Calculations on the band of the bend of OH bonded to Si (mixed with the bend of OH bonded to B; one mode per cell) at the reacting site after the step B-O-H* + Hf(NMe2)4 → B-O-Hf(NMe2)3* + HNMe2 (earlier: BCl3 binds at O-H and loses Cl as HCl, then H2O replaces the grafted group's Cl with OH, releasing HCl (twice)) on hydroxylated α-cristobalite SiO2(101) (single silanols, 4.9 OH/nm²) (1.6 nm² cell) with rev-vdW-DF2 (remark: not checked against measurements; the product may have lower forms) yield an infrared band strength per cell for out-of-plane polarisation of 79 km/mol.